missing O atom with 2 H atoms added, near the boundary of amorphous HfO<sub>2</sub> on amorphous SiO<sub>2</sub>, in the amorphous HfO<sub>2</sub>, 2.0 Å away from interface 1 by HSE06 (remark: one site in one model; shallow levels aren't counted; the passivant doesn't stay bonded at the defect; the defect moves or rebonds away from this site) -> q(E<sub>F</sub> = E<sub>VBM</sub>), a-HfO<sub>2</sub> 4 e, stable defect charge for the Fermi level at the bottom of the conduction band of amorphous HfO<sub>2</sub> 0.00 e
wurtzite-structure GaN containing 8.33 at.% magnesium and 8.33 at.% hafnium relative to total cations, (0001) film, in-plane biaxial strain +2%, a single quasi-random Ga<sub>40</sub>Mg<sub>4</sub>Hf<sub>4</sub>N<sub>48</sub> configuration by r2SCAN+rVV10 -> average bond length l<sub>av</sub> of Hf 2.057 Å
Ge (Fd-3m) with Zn on 0.781% of the Ge sites (3.4×10²⁰ cm⁻³), periodic array of neutral dopants, at the undoped r2SCAN lattice, no spin-orbit coupling, conduction band edge taken at L by LAK on r2SCAN geometries (remark: not checked against measurements) -> height of the valence-band maximum (VBM) above the Fermi energy 0.276 eV, Fermi level position below the conduction band minimum 0.926 eV
ferroelectric NbLiO<sub>3</sub> (space group R3c, No. 161), substitutional silver impurity at the niobium site by r2SCAN with HSE06 band edges (remark: less sure for a partly filled d or f shell; the host's gap is unsure) -> (3+/4+) defect level above the top of the valence band 0.98 eV, (3+/4+) defect level below the bottom of the conduction band 4.05 eV, (0/3+) defect level above the top of the valence band 1.10 eV, (0/3+) defect level below the bottom of the conduction band 3.93 eV, (3−/2−) defect level above the top of the valence band 2.59 eV, (3−/2−) defect level below the bottom of the conduction band 2.44 eV
orthorhombic TiSi<sub>2</sub> (space group Cmcm, No. 63), substitutional rhodium impurity at the silicon site, most stable of the symmetry-inequivalent sites, chemical-potential limits from the pure elements or the onset of spontaneous vacancies, other compounds neglected by r2SCAN (remark: not checked against measurements) -> Rh impurity formation energy in the Ti-rich limit, referenced to bulk Rh -1.52 eV, Rh impurity formation energy in the Si-rich limit, referenced to bulk Rh -0.82 eV
tetragonal BaTiO3 (space group P4mm), Ir on Ba's site by r2SCAN (remark: the perfect host is probably unstable at 0 K) -> QTAIM charge of the Ir atom with the defect in the +5 charge state 2.29 e, QTAIM charge of the Ir atom with the defect in the +4 charge state 2.10 e, QTAIM charge of the Ir atom with the defect in the +3 charge state 1.87 e, QTAIM charge of the Ir atom with the defect in the +2 charge state 1.68 e, QTAIM charge of the Ir atom with the defect in the +1 charge state 1.35 e, QTAIM charge of the Ir atom with the defect in the 0 charge state 0.96 e
gas-phase ion-pair formation e⁻ + GaMe2(hmds) → GaMe(hmds)⁺ + CH3⁻ + e⁻, hmds: bis(trimethylsilyl)amido by B2GP-PLYP-D3(BJ)//ωB97X-D3(BJ) (remark: not checked against measurements) -> thermochemical threshold E<sub>th</sub>(0 K) 8.66 eV
MoO2(acac)2 adsorbed on Mo(110) precovered with 4.6 O per nm², 1.75 nm² cell, acac: acetylacetonate by rev-vdW-DF2 (remark: this method missed its lab check on clean surfaces) -> adsorption energy (negative values indicate binding) -5.51 eV
substrate-free HfO<sub>2</sub> film with a thickness of 8 cation layers, cut parallel to the (101) plane of the polar Pca21 crystal, polarization along c, H<sub>2</sub>O adsorbed on both sides, 5 per side per 36 Å² surface cell by r2SCAN on r2SCAN+rVV10 geometries (remark: not checked against measurements; some molecules are loosely bound and turn easily; sensitive to the arrangement of H) -> vacuum level (VL) offset of the +P face with respect to the −P face -4.07 eV
α-cristobalite SiO2(101) with 4.9 single silanols per nm², reaction O-Zr(NEtMe)(OH)2* + H2O → O-Zr(OH)3* + HNEtMe (co-reactant's ligand exchange; following O-H* + Zr(NEtMe)4 → O-Zr(NEtMe)3* + HNEtMe and then O-Zr(NEtMe)3* + H2O → O-Zr(NEtMe)2(OH)* + HNEtMe and then O-Zr(NEtMe)2(OH)* + H2O → O-Zr(NEtMe)(OH)2* + HNEtMe; the grafted Zr is bonded to one O and one OH of the surface), 1.63 nm² cell by HSE06-D3(BJ)//r2SCAN+rVV10 -> calculated pre-reaction bandgap of the thin slab with surface states included 5.03 eV, slab HOMO energy vs. vacuum before reaction -6.07 eV, lowest unoccupied orbital energy of the unreacted slab on the vacuum scale -1.04 eV, calculated transition-state bandgap of the thin slab with surface states included 4.94 eV, calculated thin-slab E<sub>g</sub> including surface states after reaction and desorption of any gaseous byproduct 7.46 eV, slab HOMO energy vs. vacuum after reaction (any gas-phase product removed) -8.61 eV
amorphous mixed oxide of indium, gallium and zinc in the atomic proportions 1:1:4, O atom (bonded to 1 In and 3 Zn; 3.80 Å from the defect) at an O vacancy (charge 0; the missing O was bonded to 2 In and 2 Zn; nearest metals In at 1.5 Å, Zn at 1.8 Å, Zn at 2.2 Å, Ga at 3.0 Å and In at 3.1 Å) by r2SCAN (remark: not checked against measurements; a learned potential made the glass; with the core hole its sign may differ) -> initial-state O 1s core-level shift (CLS) from the mean O binding energy in the defect-free film -0.04 eV, initial-state ΔBE(O 1s) vs. the same atom without the defect 0.27 eV
cubic Y2O3 (space group Ia-3), Ge on Y's site next to Ge on Y's site, charge -1, spin 1/2, on the Y site with 6 O at a mean 2.28 Å and the Y site with 6 O at a mean 2.28 Å, about C1 symmetry, nucleus: O with 3 Y at 2.15 to 2.24 Å, 2.86 Å from the atom with the most spin by r2SCAN on HSE06 geometries (remark: this charge is never the stable one) -> e²qQ/h for ¹⁷O -2.04 MHz, integrated spin magnetization in the atom's Voronoi volume 0.103 electrons
bilayer of boron phosphide on MoSSe (Se-Mo-S from the bottom) in AbA Ab stacking, stacking listed bottom to top, anions in uppercase, layers strained to a common in-plane lattice constant by LDA (remark: not checked against measurements) -> ΔE w.r.t. AbA Bc stacking 40.27 meV per unit cell, vdW gap d<sub>vdW</sub> (atomic plane to atomic plane) 3.479 Å, potential step ΔV (upper minus lower vacuum) -592.4 mV
indium zinc oxide (amorphous, 1 In per 3 Zn), O atom (bonded to 2 In and 2 Zn; 3.65 Å from the defect) at an O vacancy with one H 3.4 Å away (charge -1; as H on metal; the missing O was bonded to 4 Zn; the metals nearest to the vacant site are In at 1.8 Å, Zn at 1.9 Å, Zn at 1.9 Å, Zn at 2.7 Å and Zn at 3.1 Å) by r2SCAN (remark: such values missed their lab check; a learned potential made the glass; it may ionize in a larger cell; metals trap two of the electrons, and in HSE06 such forms are almost never as stable as charge +1; the sign means little, as η is near 1) -> ¹⁷O C_Q 1.67 MHz, EFG tensor asymmetry 0.97
bixbyite In2O3 (space group Ia-3), Se on O's site, net spin 1 μB at charge +1 and 0 μB at charge 0 by HISS (remark: one charge is never the lowest (negative U); the host also self-traps holes; such values missed their lab check) -> emission linewidth at 0 K for hole capture by the 0 charge state 0.36 eV
cubic MgO (space group Fm-3m, No. 225), substitutional vanadium impurity at the magnesium site, net spin moment: 2 μB for charge +1, 3 μB for charge 0 by r2SCAN (remark: this method missed its lab check) -> (0/+) defect level above the top of the valence band 3.01 eV, (0/+) defect level below the bottom of the conduction band 2.69 eV
gas-phase dissociation InMe2Ph → InMe2 + Ph by CCSD(T)//ωB97X-D3(BJ) (remark: not checked against measurements) -> energy required to break the bond at T = 0 K 3.27 eV
clean (010)-oriented NiSi surface (Pnma convention, b shorter than a and c), W atom (bonded to 5 Cl, and to 2 Si and 2 Ni of the surface) of intact adsorbed WCl5, adsorbed at an areal density of 0.89/nm² by r2SCAN ΔSCF on r2SCAN+rVV10 geometries (remark: not checked against measurements; the thin slab distorts; the surface is metastable, as it has a lower form; at best metastable, as a reacted form is lower; about the mean of a spin-split line; less sure for a transition metal in a compound) -> XPS chemical shift of W 4f7/2 vs. W bonded to 6 F in WF<sub>6</sub>(g) (adsorbate-free surface work function added) -9.06 eV, W 4f7/2 binding-energy shift excluding final-state relaxation, with the pre-adsorption surface work function added (reference: W bonded to 6 F in gas-phase WF<sub>6</sub>) -4.77 eV, final-state (FS) term of the W 4f7/2 CLS (ref. W bound to 6 F in WF<sub>6</sub> gas, adsorbate-free surface WF added) -4.29 eV
gallium zinc oxide (amorphous, 1 Ga per 1 Zn), Zn atom (bonded to 4 O; 3.41 Å from the defect) at an O vacancy holding two H (charge 0; as two H on metals; the missing O was bonded to 2 Ga and 1 Zn; nearest metals Ga at 1.8 Å, Ga at 2.1 Å, Zn at 2.1 Å, Ga at 3.5 Å and Zn at 3.7 Å) by HSE06 on r2SCAN geometries (remark: such values missed their lab check; a learned potential made the glass) -> QCC C_Q for Zn-67 16.7 MHz
gaseous Pb(OH)3, name: trihydroxolead by binary-encounter-Bethe (BEB) theory on G0W0 levels//ωB97X-D3(BJ) (remark: not checked against measurements; too low, as an outer core shell is left out) -> incident electron energy at maximum ionization cross section 82 eV
Σ27 (115)[1-10] symmetric tilt grain boundary in bcc Ta by PBEsol (remark: the same calculation in r2SCAN missed its lab check; may depend on the cell's size) -> excess energy of the grain boundary per unit area 1.557 J m-2
the reaction CHCCHCC* → CHCCHC* + C* on Ir(100) by harmonic transition-state theory on r2SCAN+rVV10//rev-vdW-DF2 (remark: the same calculation in rev-vdW-DF2 missed its lab check on barriers) -> log₁₀ of the forward rate constant k<sub>f</sub> (s⁻¹) at 200 °C 0.0, log₁₀ of the forward rate constant k<sub>f</sub> (s⁻¹) at 300 °C 2.3, log₁₀ of the forward rate constant k<sub>f</sub> (s⁻¹) at 400 °C 3.9, base-10 logarithm of the per-site reverse rate constant in s⁻¹ at 300 °C and unit coverages -4.1
indium gallium oxide (amorphous, 1 In per 2 Ga), O atom (bonded to 3 Ga; 2.90 Å from the defect) at an O vacancy holding two H (charge +2; as one H on metal and a hydroxyl; the missing O was bonded to 3 Ga; nearest metals Ga at 2.0 Å, Ga at 2.1 Å, Ga at 2.3 Å, Ga at 2.8 Å and Ga at 3.1 Å) by r2SCAN (remark: not checked against measurements; a learned potential made the glass; without the cell's charged background, about 0.2 eV higher per unit of positive charge; with the core hole its sign may differ) -> initial-state O 1s core-level shift (CLS) from the mean O binding energy in the defect-free film -0.19 eV, initial-state ΔBE(O 1s) vs. the same atom without the defect -0.07 eV
amorphous-phase SnO<sub>2</sub>, reaction Sn-O + H2 → Sn-H + H-O of one molecule with one Sn-O bond, for cleavage of one 2.05 Å bond selected for a low transition-state energy, where the attacked Sn has 5 O neighbors and the departing O has 3 Sn neighbors, with angles of 102° and 131° to the bond at that O by PBE0-D3(BJ) on r2SCAN+rVV10 geometries (remark: a learned potential made the glass; reducing the cations instead may be far more favourable; the H passes by way of another atom; the attacked bond doesn't fully break) -> calculated gamma-point energy gap of the simulation cell at the TS geometry 3.32 eV
wurtzite GaN (space group P63mc), B on Ga's site next to Fe on Ga's site, charge -1, spin 2, about C1 symmetry, nucleus: Ga with 4 N at 1.90 to 2.01 Å, 3.09 Å from the atom with the most spin by r2SCAN on HSE06 geometries -> ⁶⁹Ga quadrupole coupling constant -16.6 MHz, integrated spin magnetization in the atom's Voronoi volume 0.008 electrons
an O dangling bond (backed by three Hf) with added H near the interface of amorphous HfO2 on monolayer WS2, 1.9 Å into the amorphous HfO2 from interface 1 by r2SCAN+rVV10 (remark: one site in one model; this method missed its lab check) -> relaxed O-H bond length, charge 0 0.973 Å, oxygen–hydrogen harmonic stretching wavenumber, charge state 0 3638 1/cm, anharmonic ν̃(O–H) stretch, charge state 0 3450 1/cm, harmonic ω(O-D) at charge state 0 2649 1/cm, O-D local vibrational mode (LVM) frequency with anharmonic correction, charge state 0 2549 1/cm
ordered Hf<sub>0.5</sub>Zr<sub>0.5</sub>O<sub>2</sub> (space group Pc, No. 7), hydrogen interstitial defect neighboring a substitutional tungsten impurity at the hafnium site, net magnetization 2 μB (q = -1), 1 μB (q = -2), metastable geometry for q = -2 by HSE06 -> (2−/−) defect level above the top of the valence band 4.75 eV, (2−/−) defect level below the bottom of the conduction band 0.87 eV
amorphous Si<sub>2</sub>N<sub>2</sub>O terminated with 1.7 NH<sub>2</sub>, 3.4 OH and 3.4 NH per nm², O atom (bonded to C, and to Si of the surface; accepting an H bond from O) of intact adsorbed butanal, adsorbed at an areal density of 0.85/nm² by PBEsol ΔSCF on r2SCAN+rVV10 geometries (remark: its lab check passed, but had no case like this; one small patch, and a learned potential made the glass; the surface is metastable, as it has a lower form) -> O 1s core ionization energy (relative to the vacuum level of the surface with no adsorbate, calibrated using one experimental peak) 536.97 eV, O 1s chemical shift referenced to the substrate's own O 1s line 0.63 eV
indium zinc oxide (amorphous, 1 In per 2 Zn), O atom (bonded to 1 In and 3 Zn; 2.50 Å from the defect) at an O vacancy (charge 0; the missing O was bonded to 5 Zn; nearest metals Zn at 1.7 Å, Zn at 1.8 Å, Zn at 2.0 Å, Zn at 2.1 Å and Zn at 2.5 Å) by LAK on r2SCAN geometries (remark: such values missed their lab check; a learned potential made the glass; it may ionize in a larger cell) -> ¹⁷O C_Q 1.67 MHz
reactant complex of the gas-phase ligand exchange Ta(N(CH3)2)5 + AlH(CH3)2 → TaH(N(CH3)2)4 + Al(N(CH3)2)(CH3)2, multiplicity = 1 by ωB97X-D3(BJ) -> Ta-N bond length (bond that breaks during the reaction) 2.31 Å, MBO of the Ta–N bond that breaks in the reaction 0.47, Al-H bond length (bond that breaks during the reaction) 1.60 Å, MBO of the Al–H bond that breaks in the reaction 0.97, distance between the Ta and H atoms that become bonded in the reaction 3.78 Å, Mayer bond order (MBO) of the Ta–H bond created during the reaction 0.00
amorphous InGaZnO<sub>4</sub> surface with an OH density of 6.9 nm⁻², reaction O-AlMeCl* + H2O → O-AlCl(OH)* + CH4 (co-reactant's ligand exchange; following O-H* + AlMe2Cl → O-AlMeCl* + CH4; the grafted Al is bonded to one O and one OH of the surface), slab model with a 1.16 nm² lateral cell by RPBE//r2SCAN+rVV10 (remark: r2SCAN+rVV10 missed its lab check on barriers; a higher saddle may lie on the way; one patch of a glass that a learned potential made; other bonds change too; the barrier may be largely the molecule's release from another site) -> activation barrier, largest rise from a minimum to a saddle 1.20 eV, transition-state energy relative to the separated reactants 0.93 eV, activation energy of the reverse step, largest rise from a minimum to a saddle 2.06 eV
cubic AlOs (space group Pm-3m, No. 221), indium diffusion by exchange with a vacancy, Os-site substitutional–vacancy pair, vacancy also on the Os site by r2SCAN -> net atomic charge of In from Bader analysis, lowest-energy state -0.26 e, In magnetic moment in the lowest-energy configuration 0 μ_B, defect relaxation volume in the ground state 6.8 Å³, shortest In-Al distance in the lowest-energy state 2.73 Å, shortest In-Os distance in the lowest-energy state 2.93 Å